First-principles data

Q: What does mBEEF give for the In3P2As(10-10) surface (P6_3mc) (10.9 Å thick film)?
A: The CBM depth below vacuum is 4.22 eV.

Q: What does DFT-r2SCAN give for the Na3BrI2(010) surface (Immm) (9.4 Å thick film)?
A: The CBM depth below vacuum is 1.71 eV.